| compound | system | functional | remark | segregation energy from a substitutional site in bulk Cu (negative if bound) [eV] |
|---|---|---|---|---|
| S-doped Σ11 (113)[1-10] symmetric tilt grain boundary in fcc Cu | substituting on the most compressed Cu site, one solute atom per 0.85 nm² | r2SCAN | this method missed its lab check | 0.00 |